Simulation summary

With HSE06-D3(BJ)//r2SCAN+rVV10, we obtain for the reaction O-Y(C5H5)2* + O3 → O-Y(C5H5)(C5H5O3)* (oxidant's insertion; following O-H* + YCp3 → O-Y(C5H5)2* + CpH; the grafted Y is bonded to one O and one OH of the surface) on hydroxylated α-cristobalite SiO2(101) with 4.9 single silanols per nm² (A = 1.63 nm² per surface cell) (remark: not checked against measurements; its electronic state is in doubt) a precursor-state adsorption energy before reaction (negative = bound) of -0.29 eV.